Simulation summary

DFT-PBEsol gives Al₆P₅As (P3m1) (under 0.5 GPa) a lowest ω_opt(Γ) (< 0 if imaginary) of 54.63 1/cm, a lattice thermal conductivity at 300 K, averaged over x, y and z of 44.31 W/(m·K), a lattice thermal conductivity perpendicular to the c axis at 300 K of 53.27 W/(m·K) and an isotopically pure lattice thermal conductivity κ_pure at 300 K, averaged over x, y and z of 44.31 W/(m·K).

DFT-HSE06 predicts that NiTa (P4/mmm) (cell parameters taken from TaPd) has a net magnetic moment μ of 0.25 Bohr magnetons per atom.

LDA+SOC gives Mo₂Si₂C (P6₃/mmc) a calculated electronic band gap of 0.00 eV.

r2SCAN+SOC predicts that ZnPd₃Al₂ (P4/mmm) has a heat of formation of -0.80 eV atom⁻¹.

SevenNet-0 (machine-learned potential) gives luzonite-type Ga₃InN₄ (-1% [110] uniaxial strain) a cell volume per atom of 12.7 Å^3/atom.

DFT-PBEsol predicts that CdHfN2 (I41/amd) (on the lattice of MgHfN2) (remark: without LO-TO splitting) has a highest-frequency Γ mode without LO–TO splitting of 618 1/cm.

HISS+SOC gives Sr₄SeS₃ (Cmmm) (remark: doubtful) an average electron effective mass of 0.39 m0.

vdW-DF3-opt1 gives Be₂SSe (I4̄2d) ([100] axis strained by +1.6%, remaining dimensions unchanged) a calculated electronic band gap of 2.80 eV.

DFT-HSE06 gives Cu₃Ag₅ (P4/mmm) (+0.75% [110] uniaxial strain) a calculated electronic band gap of 0.00 eV.

DFT-r2SCAN gives InSc₂LaN₄ (Pmmm) (cell parameters taken from YSc₂InN₄) a DOS within ~0.2 eV of EF of 0.040 states/eV per atom.

DFT-r2SCAN gives ZnCoLa (P6̄m2) (cell parameters taken from LaIrZn) (remark: doubtful: the cells may be in different spin or electronic states, so their differences needn't come from the stated change) a lowest ω_opt(Γ) (< 0 if imaginary) of 52.96 1/cm.

DFT-r2SCAN gives Al4C2SSe (I-4) (+1.8% shear strain between [100] and [001]) a total energy per atom referenced to zero strain of 1.598 meV atom⁻¹ and a shear stress τ of 1.798 GPa.

DFT (LDA) gives Al₄PSb₃ (I4̄2m) a lowest ω_opt(Γ) (< 0 if imaginary) of 75.31 1/cm.

r2SCAN+SOC gives VMg₃O₄ (P2/c) a net magnetic moment μ of 0.00 Bohr magnetons per atom.

PET-MAD-S 1.6 (machine-learned potential) gives Rb₂ZrF₆ (rubidium hexafluorozirconate) (Fm3̄m) (remark: without LO-TO splitting) a highest-frequency Γ mode without LO–TO splitting of 580 1/cm.

DFT-PBEsol gives Cd₂MgSe₃ (P3̄m1) a lowest ω_opt(Γ) (< 0 if imaginary) of 46.68 1/cm.

When unstrained LaAlO3 (perovskite, R-3c) is measured, the band gap is 5.6 eV. DD-PBE0 gives rhombohedral LAO (+1% [112̄0] uniaxial strain) a calculated electronic band gap of 5.49 eV.

DFT-r2SCAN gives NaCl2F (P4/mmm) a harmonic mean of the directional hole effective masses of 1.643 m0.

Experimentally, NbCo2Ga (Fm-3m) has a saturation moment per atom of 0.347 μB (at 4.2 or 5 K). r2SCAN+rVV10 predicts that NbCo2Ga (I4/mmm) has a net magnetic moment μ of 0.50 Bohr magnetons per atom.

OFR2 predicts that Cs3Na3As2 (R-3m) has a heat of formation of -0.40 eV atom⁻¹.

DFT-PBEsol gives InMn (P6/mmm) (-2% [112̄0] uniaxial strain) a net magnetic moment μ of 1.37 Bohr magnetons per atom.

DFT (LDA) gives V₂WC₃ (Amm2) (remark: doubtful: it includes the strain energy of another functional's geometry) a heat of formation of -0.14 eV atom⁻¹.

LDA (VWN) predicts that GaRuAg (Pmmm) has a DOS within ~0.2 eV of EF of 0.556 states/eV per atom.

r2SCAN+D3(BJ) gives TeS₂ (tellurium disulfide) (P3̄m1) ((0001) plane strained biaxially by +1.5%) a relative change in the (0001) interplanar spacing of -1.238 %.